Calculated properties

Compound  Space group  Case  Theory  Result
marcasite FeS2  Pnnm  -1.6% uniaxial strain along [001]  LDA  longest Fe–X distance (X = first-shell neighbor) 2.188 Å; average strain perpendicular to the loading direction 0.397 %
CoFe  Cmmm  at 8 GPa  PBEsol  longest Fe–X distance (X = first-shell neighbor) 2.396 Å; change in cell volume -3.414 %